DFT results

revTPSS run on SrHfO3 in Cmcm, N substituting for O (site 3 of 3), 8.33% N finished: theoretical widest gap near the Fermi level = 2.057 eV, theoretical gap between filled and empty levels = 0.112 eV [experiment: undoped SrHfO3 (cubic perovskite, Pm-3m): band gap = 6.1 eV]
PBE0 run on 6H-ZnS in P63mc finished: theoretical widest gap near the Fermi level = 4.212 eV, theoretical gap between filled and empty levels = 4.212 eV [experiment: band gap = 3.84 eV (6H)]
rev-vdW-DF2 run on CsH2PO4 (cesium dihydrogen phosphate) in P2_1/m, #11, neutral oxygen interstitial, 32-atom host supercell (remark: doubtful: the cell's symmetry or starting geometry may have kept it from a lower structure) finished: theoretical widest gap near the Fermi level = 3.279 eV, theoretical gap between filled and empty levels = 0.512 eV
PBE run on In2GaAlO6 in P-6m2, #187, neutral aluminum on the indium site, 30-atom host supercell finished: theoretical widest gap near the Fermi level = 1.539 eV, theoretical gap between filled and empty levels = 1.539 eV
PBEsol run on InGaP2 in P3m1, #156, neutral indium on the phosphorus site (next to 3 Ga and 1 In), 36-atom host supercell finished: theoretical widest gap near the Fermi level = 0.267 eV, theoretical gap between filled and empty levels = 0.000 eV [experiment: undoped In0.5Ga0.5P (alloy): band gap = 1.99 eV (13 K, direct)]
r²SCAN run on zinc aluminate spinel in Fd-3m, #227, neutral vacancy on the zinc sublattice, 28-atom host supercell finished: theoretical widest gap near the Fermi level = 4.165 eV, theoretical gap between filled and empty levels = 0.018 eV
r²SCANh run on InGa15Sb16 in I-43m, #217 finished: theoretical widest gap near the Fermi level = 0.600 eV, theoretical gap between filled and empty levels = 0.600 eV
HSE06@PBE run on Hf3ZrO8 in P-42m, neutral Hf vacancy (site 2 of 2), 24-atom cell finished: theoretical widest gap near the Fermi level = 3.315 eV, theoretical gap between filled and empty levels = 1.546 eV, net spin moment of the cell = 4 μB, largest spin moment on one atom = 0.407 μB